Calculated properties

At the PBE level, a film with its surfaces parallel to the (001) planes of Al2Ni (t_film ≈ 12 Å, surface ∥ parent {001}_tet, Sn replacing the outermost Al) shows a work function Φ of 4.54 eV. At the BLYP level, a fcc iridium(111) slab (Fm-3m) (film thickness 8.9 Å) shows a work function Φ of 5.19 eV. As measured, it has a work function of 5.76 eV (fcc, single crystal, (111) face, field emission retarding potential). At the optB88-vdW level, the (001) surface of rock-salt NbC (Fm-3m) (4.4 Å film) shows a work function Φ of 3.76 eV. Measurements on NbC (Fm-3m) find a work function of 3.8 eV. According to PBE+D3(BJ), a film with its surfaces parallel to the (001) planes of BiSn (thickness of about 10 Å, with substitution of the outermost Sn by Al) has a work function Φ of 4.10 eV. At the r2SCAN+rVV10 level, a silicon carbide(10-10) slab (P6_3/mmc) (film thickness 12.4 Å) shows a work function Φ of 6.20 eV. As measured, SiC (phase not stated) has a work function of 3.5 eV (apparent (Richardson) work function, thermionic emission). At the PBE+D3(BJ) level, a 2D sheet of niobium diselenide (P6_3/mmc) (N = 3 layers) shows a work function Φ of 4.99 eV. According to PBE, an AsCuSiZr(100) slab (P4/nmm) (film thickness 3.6 Å) has a work function Φ of 4.77 eV. According to PBE, a PtSeTe(11-20) slab (P3m1) (film thickness 7.8 Å) has a work function Φ of 4.94 eV.